Computed values

Crystal; Case; Functional; Remark; E_a,rev (from adsorbed products) [eV]
α-quartz SiO2(0001) with a surface F density of 9.7 nm⁻²; "etch step (*O)SiF3 + HF(g) + H2O(g) → *OH + H2O(g) + SiF4(g) (HF breaking the last Si-O back bond, with H2O as the proton's relay; once the site has reacted with 1 HF), A_cell = 1.44 nm²"; HSE06-D3(BJ)//r²SCAN+rVV10 with a CCSD(T) cluster correction; "r2SCAN+rVV10 missed its lab check on barriers; a higher saddle may lie on the way; the saddle covers only a later part of the step; the saddle covers only part of the step"; 1.56
otherwise H-saturated Si(001)(2×1) containing rebonded SB steps; "reaction AsH2* + H* → AsH* + H2(g) (elimination from an adsorbed fragment; the group's H leaves with the other site's H) at two neighbouring rebonded atoms at a step's foot (Si-AsH2 and Si-H), in-plane supercell area 4.73 nm²"; rev-vdW-DF2//r²SCAN+rVV10; "not checked against measurements; a spin crossing wasn't calculated; the path's product lies well above the lowest"; 0.02